Calculations on the reaction O-Si(nPr)(OMe)2* + H → O-Si(OMe)2* + C3H8 (ligand's removal by a hydrogen atom; following O-H* + Si(nPr)(OMe)3 → O-Si(nPr)(OMe)2* + MeOH; the grafted Si is bonded to one O of the surface) on SiO<sub>2</sub>(101) surface (α-cristobalite) bearing 4.9 OH/nm² as single silanols (1.63 nm² supercell) with transition-state theory on ωB97M-V//r2SCAN+rVV10 with a CCSD(T) cluster correction (remark: not checked against measurements) yield a log10 of the rate in s⁻¹ per unoccupied site for gas-phase reactant at 1 Torr crossing the barrier at 100 °C of -15.6, a log10 of the rate in s⁻¹ per unoccupied site for gas-phase reactant at 1 Torr crossing the barrier at 200 °C of -11.1, a log10 of the rate in s⁻¹ per unoccupied site for gas-phase reactant at 1 Torr crossing the barrier at 300 °C of -8.3 and a log10 of the rate in s⁻¹ per unoccupied site for gas-phase reactant at 1 Torr crossing the barrier at 400 °C of -6.2.
With transition-state theory on rev-vdW-DF2//r2SCAN+rVV10, we obtain for the reaction H(g) + CH3* → CH2* + H2(g) (abstraction by a radical) at a surface C atom on otherwise H-covered diamond(001)-2×1 (adjacent C-H group, surface supercell of 1.01 nm²) (remark: r2SCAN+rVV10 missed its lab check on barriers) a log10 of the rate in s⁻¹ per unoccupied site for gas-phase reactant at 1 Torr crossing the barrier at 700 °C of 5.2, a log10 of the rate in s⁻¹ per unoccupied site for gas-phase reactant at 1 Torr crossing the barrier at 900 °C of 5.2 and a log10 of the rate in s⁻¹ per unoccupied site for gas-phase reactant at 1 Torr crossing the barrier at 1100 °C of 5.2.
Calculations on the etch step (*Si)2GeF2 + HF(g) → (*Si)GeF3 + *SiH (HF breaking the Ge-Si back bond; once the site has reacted with 1 HF) on 2×1-reconstructed Si<sub>0.5</sub>Ge<sub>0.5</sub>(100) surface, one H per dimer atom (one Ge at the site coordinated before the step to F at 1.74 and 1.76 Å and Si at 2.39 and 2.39 Å, 1.22 nm² simulation cell) with transition-state theory on RPBE//r2SCAN+rVV10 (remark: r2SCAN+rVV10 missed its lab check on barriers; one random arrangement of the alloy) yield a base-10 logarithm of the forward rate per unoccupied site in s⁻¹, from the gas at 1 Torr, 25 °C of -25.5, a base-10 logarithm of the forward rate per unoccupied site in s⁻¹, from the gas at 1 Torr, 250 °C of -13.3 and a base-10 logarithm of the forward rate per unoccupied site in s⁻¹, from the gas at 1 Torr, 600 °C of -6.7.
With transition-state theory on HSE06-D3(BJ)//r2SCAN+rVV10 with a ωB97M-V cluster correction, we obtain for the reaction BH3(g) + Cl* → BH2* + HCl(g) (exchange with a surface group; the two bonds swap partners) at a surface Si atom on Si(001)-(2×1):Cl (cell area 2.36 nm²) (remark: not checked against measurements) a log10 of the gas-surface reaction rate per available site (s⁻¹) at a reactant partial pressure of 1 Torr and 400 °C of -11.5, a log10 of the gas-surface reaction rate per available site (s⁻¹) at a reactant partial pressure of 1 Torr and 600 °C of -8.2, a log10 of the gas-surface reaction rate per available site (s⁻¹) at a reactant partial pressure of 1 Torr and 800 °C of -6.0 and a log10 of the gas-surface reaction rate per available site (s⁻¹) at a reactant partial pressure of 1 Torr and 1000 °C of -4.5.
Calculations on the etch step (*N)2(*NH)SiBr + HF(g) → (*N)2(*NH)SiF + HBr(g) (HF replacing Br) on β-Si<sub>3</sub>N<sub>4</sub>(0001) surface with 6.0 NH<sub>2</sub> groups and 6.0 NH groups per nm² (cell area 1.50 nm²) with transition-state theory on HSE06-D3(BJ)//r2SCAN+rVV10 with a CCSD(T) cluster correction (remark: r2SCAN+rVV10 missed its lab check on barriers) yield a log10 of the forward rate per vacant site (s⁻¹) from the gas at a reactant partial pressure of 1 Torr and 250 °C of -7.8, a log10 of the forward rate per vacant site (s⁻¹) from the gas at a reactant partial pressure of 1 Torr and 600 °C of -3.2, a log₁₀[k(25 °C)/s⁻¹] for reaction from the adsorbed complex of -17.0, a log₁₀[k(250 °C)/s⁻¹] for reaction from the adsorbed complex of -3.9 and a log₁₀[k(600 °C)/s⁻¹] for reaction from the adsorbed complex of 3.1.
With transition-state theory on r2SCAN+rVV10, we obtain for the etch step HBr(g) → Br (on 3 Au) + H (on 1 Au) (HBr breaking its H-Br bond) on bare Au(111) (1.16 nm² cell) (remark: not checked against measurements) a base-10 logarithm of the forward rate per unoccupied site in s⁻¹, from the gas at 1 Torr, 250 °C of 4.1, a base-10 logarithm of the forward rate per unoccupied site in s⁻¹, from the gas at 1 Torr, 600 °C of 3.7, a log10 of the rate coefficient in s⁻¹ for crossing the activation barrier from the adsorbed state, 25 °C of 9.1, a log10 of the rate coefficient in s⁻¹ for crossing the activation barrier from the adsorbed state, 250 °C of 10.4 and a log10 of the rate coefficient in s⁻¹ for crossing the activation barrier from the adsorbed state, 600 °C of 11.1.
Calculations on the reaction C2H2(g) → C2H2* (addition to dangling bonds; one C atom bonds to the bare site) at a bare C atom at a step's edge on otherwise H-covered 4H-SiC(0001) with bilayer steps (a neighbouring C bears H, 2.62 nm² cell) with transition-state theory on rev-vdW-DF2//r2SCAN+rVV10 (remark: r2SCAN+rVV10 missed its lab check on barriers) yield a log10 of the rate in s⁻¹ per unoccupied site for gas-phase reactant at 1 Torr crossing the barrier at 1100 °C of 3.0, a log10 of the rate in s⁻¹ per unoccupied site for gas-phase reactant at 1 Torr crossing the barrier at 1350 °C of 3.1 and a log10 of the rate in s⁻¹ per unoccupied site for gas-phase reactant at 1 Torr crossing the barrier at 1600 °C of 3.2.
With transition-state theory on rev-vdW-DF2//r2SCAN+rVV10, we obtain for the reaction SiH3Cl(g) → SiH3* + Cl* (dissociative adsorption) at two bonded surface atoms (bare Ge and bare Ge) on otherwise hydrogen-covered germanium (110) surface (1.36 nm² supercell) (remark: r2SCAN+rVV10 missed its lab check on barriers) a log10 of the rate in s⁻¹ per unoccupied site for gas-phase reactant at 1 Torr crossing the barrier at 300 °C of -1.1, a log10 of the rate in s⁻¹ per unoccupied site for gas-phase reactant at 1 Torr crossing the barrier at 400 °C of -0.7, a log10 of the rate in s⁻¹ per unoccupied site for gas-phase reactant at 1 Torr crossing the barrier at 500 °C of -0.3, a lg(k/s⁻¹), adsorbed state → TS, at 300 °C of 6.6, a lg(k/s⁻¹), adsorbed state → TS, at 400 °C of 7.3 and a lg(k/s⁻¹), adsorbed state → TS, at 500 °C of 7.9.
Calculations on the reaction H2(g) + Cl* → H* + HCl(g) (exchange with a surface group; the two bonds swap partners) at a surface Si atom on Cl-covered Si<sub>0.75</sub>Ge<sub>0.25</sub>(001)-2×1, coherently strained to Si (−1.0% in-plane strain) (2.36 nm² supercell) with transition-state theory on ωB97M-V//r2SCAN+rVV10 (remark: not checked against measurements; one random arrangement of the alloy) yield a log10 of the rate in s⁻¹ per unoccupied site for gas-phase reactant at 1 Torr crossing the barrier at 400 °C of -11.4, a log10 of the rate in s⁻¹ per unoccupied site for gas-phase reactant at 1 Torr crossing the barrier at 600 °C of -7.8, a log10 of the rate in s⁻¹ per unoccupied site for gas-phase reactant at 1 Torr crossing the barrier at 800 °C of -5.5 and a log10 of the rate in s⁻¹ per unoccupied site for gas-phase reactant at 1 Torr crossing the barrier at 1000 °C of -3.9.
With transition-state theory on r2SCAN+rVV10, we obtain for the etch step CF3I(g) → CF3 (on 1 O and 1 Zr) + I (on 2 Zr) (CF3I breaking its C-I bond) on pristine (-111) facet of monoclinic-phase ZrO<sub>2</sub> (cell area 1.33 nm²) (remark: not checked against measurements) a log10 of the forward rate per vacant site (s⁻¹) from the gas at a reactant partial pressure of 1 Torr and 25 °C of -19.1, a log10 of the forward rate per vacant site (s⁻¹) from the gas at a reactant partial pressure of 1 Torr and 250 °C of -10.5, a log10 of the forward rate per vacant site (s⁻¹) from the gas at a reactant partial pressure of 1 Torr and 600 °C of -5.7, a log₁₀[k(25 °C)/s⁻¹] for reaction from the adsorbed complex of -18.3, a log₁₀[k(250 °C)/s⁻¹] for reaction from the adsorbed complex of -5.1 and a log₁₀[k(600 °C)/s⁻¹] for reaction from the adsorbed complex of 2.0.
Calculations on the etch step (*NH)2(*O)Si(OH) + HF(g) → (*NH)(*O)SiF(OH) + *NH2 (HF breaking the Si-N back bond, with a neighbouring group of the surface as the proton's relay) on amorphous Si2N2O with 1.7 NH2, 3.4 OH and 3.4 NH per nm² (at the Si that starts bonded to O at 1.62, O at 1.66, N at 1.70 and N at 1.73 Å, whose 1.70 Å bond breaks, 1.18 nm² cell) with transition-state theory on RPBE//r2SCAN+rVV10 (remark: r2SCAN+rVV10 missed its lab check on barriers; a higher saddle may lie on the way; its edge-sharing tetrahedra may be unusually reactive; one patch of a glass that a learned potential made; one site of one small amorphous model; the surface is metastable, as it has a lower form) yield a log10 of the forward rate per vacant site (s⁻¹) from the gas at a reactant partial pressure of 1 Torr and 250 °C of -7.9, a log10 of the forward rate per vacant site (s⁻¹) from the gas at a reactant partial pressure of 1 Torr and 600 °C of -3.8, a log₁₀[k(25 °C)/s⁻¹] for reaction from the adsorbed complex of -11.9, a log₁₀[k(250 °C)/s⁻¹] for reaction from the adsorbed complex of -1.4 and a log₁₀[k(600 °C)/s⁻¹] for reaction from the adsorbed complex of 4.1.
Calculations on the reaction AsH3(g) → AsH2* + H* (dissociative adsorption; AsH2 goes to the Si atom and H to the Sn atom) at the two atoms of one dimer (bare Si and bare Sn) on 2×1-reconstructed clean Si(001) (2.36 nm² supercell) with transition-state theory on RPBE//r2SCAN+rVV10 (remark: r2SCAN+rVV10 missed its lab check on barriers; a lower path may exist) yield a log10 of the rate in s⁻¹ per unoccupied site for gas-phase reactant at 1 Torr crossing the barrier at 400 °C of -0.9, a log10 of the rate in s⁻¹ per unoccupied site for gas-phase reactant at 1 Torr crossing the barrier at 600 °C of -0.2, a log10 of the rate in s⁻¹ per unoccupied site for gas-phase reactant at 1 Torr crossing the barrier at 800 °C of 0.4, a log10 of the rate in s⁻¹ per unoccupied site for gas-phase reactant at 1 Torr crossing the barrier at 1000 °C of 0.7, a lg(k/s⁻¹), adsorbed state → TS, at 400 °C of 6.5 and a lg(k/s⁻¹), adsorbed state → TS, at 600 °C of 7.9.
Calculations on the etch step CH3Cl(g) → CH3 (on 1 O) + Cl (on 1 Sn) (CH3Cl breaking its C-Cl bond) on bare (110) surface of rutile SnO<sub>2</sub> (cell area 1.29 nm²) with transition-state theory on HSE06-D3(BJ)//r2SCAN+rVV10 (remark: not checked against measurements; sensitive to the slab's thickness) yield a log10 of the forward rate per vacant site (s⁻¹) from the gas at a reactant partial pressure of 1 Torr and 250 °C of -2.5, a log10 of the forward rate per vacant site (s⁻¹) from the gas at a reactant partial pressure of 1 Torr and 600 °C of -0.7, a log₁₀[k(25 °C)/s⁻¹] for reaction from the adsorbed complex of -10.2, a log₁₀[k(250 °C)/s⁻¹] for reaction from the adsorbed complex of -0.8 and a log₁₀[k(600 °C)/s⁻¹] for reaction from the adsorbed complex of 4.3.
With transition-state theory on ωB97M-V//r2SCAN+rVV10, we obtain for the ligand transfer F* + SiCl4 → Cl* + SiFCl3, which hands Cl to a top Ga atom (originally bonded to 3 F and 2 O; already with 2 Cl in place of as many F) on fluorinated beta-Ga<sub>2</sub>O<sub>3</sub>(010), 11.6 F/nm² (1.37 nm² supercell) (remark: r2SCAN+rVV10 missed its lab check on barriers; the surface is metastable, as it has a lower form) a base-10 logarithm of the forward rate per unoccupied site in s⁻¹, from the gas at 1 Torr, 150 °C of -17.9, a base-10 logarithm of the forward rate per unoccupied site in s⁻¹, from the gas at 1 Torr, 250 °C of -14.2, a base-10 logarithm of the forward rate per unoccupied site in s⁻¹, from the gas at 1 Torr, 350 °C of -11.7, a log10 of the rate coefficient in s⁻¹ for crossing the activation barrier from the adsorbed state, 150 °C of -14.1, a log10 of the rate coefficient in s⁻¹ for crossing the activation barrier from the adsorbed state, 250 °C of -9.0 and a log10 of the rate coefficient in s⁻¹ for crossing the activation barrier from the adsorbed state, 350 °C of -5.6.
Calculations on the reaction Si2H6(g) → Si2H5* + H* (dissociative adsorption) at the two atoms of one dimer (bare Si and bare Si) on clean Si(001)-(2×1) with one top-layer P neighbour that is not bonded to the reaction site, at the nearest like site (2.36 nm² supercell) with transition-state theory on HSE06-D3(BJ)//r2SCAN+rVV10 (remark: r2SCAN+rVV10 missed its lab check on barriers) yield a log10 of the rate in s⁻¹ per unoccupied site for gas-phase reactant at 1 Torr crossing the barrier at 600 °C of 4.2, a log10 of the rate in s⁻¹ per unoccupied site for gas-phase reactant at 1 Torr crossing the barrier at 800 °C of 3.7, a log10 of the rate in s⁻¹ per unoccupied site for gas-phase reactant at 1 Torr crossing the barrier at 1000 °C of 3.4, a lg(k/s⁻¹), adsorbed state → TS, at 400 °C of 9.7, a lg(k/s⁻¹), adsorbed state → TS, at 600 °C of 10.1 and a lg(k/s⁻¹), adsorbed state → TS, at 800 °C of 10.4.
With transition-state theory on RPBE//r2SCAN+rVV10, we obtain for the etch step CHF3(g) → CHF2 (on 1 O) + F (on 1 Ga) (CHF3 breaking its C-F bond) on clean amorphous InGaZnO<sub>4</sub> surface (1.16 nm² supercell) (remark: not checked against measurements; a lower path may exist; one patch of a glass that a learned potential made) a base-10 logarithm of the forward rate per unoccupied site in s⁻¹, from the gas at 1 Torr, 25 °C of -29.7, a base-10 logarithm of the forward rate per unoccupied site in s⁻¹, from the gas at 1 Torr, 250 °C of -15.9 and a base-10 logarithm of the forward rate per unoccupied site in s⁻¹, from the gas at 1 Torr, 600 °C of -8.3.